Calculated properties

Pt2GeSi [Pmma], -1% biaxial strain in the (001) plane
functional: PET-OMAD-S (machine-learned potential)
V/N: 14.9 A^3/atom

Sn₄C₉Si₃ [P3m1], external pressure of 2 GPa
functional: PBE
DOS within ~0.4 eV of EF: 0.168 states/eV per atom

Cs₂BaPbCl₆ [P4/mmm]
functional: HSE06@PBE
calculated Eg: 3.58 eV

Rb2Au2Ti2PN3 [Fmm2]
functional: PW91
E_f: -0.57 eV atom⁻¹

Be5Pd [F-43m], +0.5% biaxial strain in the (110) plane
functional: PBE
DOS within ~0.2 eV of EF: 0.153 states/eV per atom
elastic strain energy: 0.493 meV/atom
avg. in-plane stress (+ = tension): 1.752 GPa

fcc iridium [Fm3̄m]
functional: PBE
DOS within ~0.2 eV of EF: 0.964 states/eV per atom

Cd₂AsI [P6̄m2]
functional: MACE-MPA-0 (machine-learned potential)
V/N: 28.5 A^3/atom

Cu₆InBi [Pmm2]
functional: LDA
E_f: 0.12 eV atom⁻¹

GST124 [I4̄m2]
functional: PET-OMat-S (machine-learned potential)
V/N: 32.4 A^3/atom

ScVZn2 [P4/mmm]
functional: PBEsol
lattice constant a: 3.227 angstrom
c-axis length: 6.035 angstrom
density: 5.990 g cm⁻³
average nearest-neighbor distance: 2.690 angstrom
smallest first-neighbour distance of vanadium: 2.640 angstrom
maximum distance from V to its first-shell neighbors: 2.640 angstrom

trigonal tellurium
functional: PBEsol+D3
bulk modulus B: 48 GPa
lab value: bulk modulus 24 GPa

HfMo₂N₃ [C2/m]
functional: PET-MAD-S 1.6 (machine-learned potential)
bulk modulus B: 275 GPa